DFT results

1. molybdenum disilicide in I4/mmm, cleavage through a sheet of Fe on Mo sites in the (001) plane, C11b structure, 2.44 Fe per nm² or 1 per 4 primitive cells of the plane, neutral cell, cut between atomic planes 1.33 Å apart, with Si outermost on both sides: PBEsol on rescaled r2SCAN geometries (remark: not checked against measurements) change in the rigid work of separation per Fe atom (from the pure crystal's) -0.81 eV, peak traction (in rigid separation, estimated at r2SCAN's peak opening) 33.9 GPa, relative change in the peak traction (from the pure crystal's, estimated at r2SCAN's peak opening) -5.3 %